DFT results

| Formula | Symmetry | Method | Result |
|---|---|---|---|
| Cu2ZrBi2 | P-3m1 | PBEsol | B0 46 GPa |
| Cd3Zn3S4Te2 | P3m1 | PBEsol | calculated energy band gap 0.38 eV |
| Ca2HgP2 | I4/mmm | HSE06 | calculated energy band gap 0.68 eV |
| AlNbO4 | F-43m | PBEsol | Hill-averaged Poisson ratio 0.401; speed of sound (longitudinal, polycrystalline) 7.586 km/s; polycrystalline shear wave velocity 3.089 km/s; Debye temperature from elastic constants 362.6 K |